DFT results

1. α-cristobalite SiO2(101) surface with 4.9 single silanol groups per nm², band of the wag of CH2 bonded to C and Si (mixed with the rock of CH3 bonded to C; one mode per cell) at the reacting site after the step O-H* + Si(nPr)Cl3 → O-Si(nPr)Cl2* + HCl, 1.6 nm² cell: PBEsol (remark: not checked against measurements; the product may have lower forms; rough, from few k-points) infrared intensity (per cell, summed over both in-plane directions) 6.8 km/mol